Simulation summary

monoclinic BiPtRb [P21/m, #11], no spin / r2SCAN meta-GGA / density: 8.05 g/cm^3 / cohesive energy: 3.27 eV atom⁻¹ / total density of states (TDOS) at EF: 0.49 per eV per atom
monoclinic Lu2NCl3 [C2/c, #15] / DFT (PBE) / density: 5.56 g/cm^3 / E_hull (compound itself excluded from the hull): 37 meV/atom / cohesive energy: 5.06 eV atom⁻¹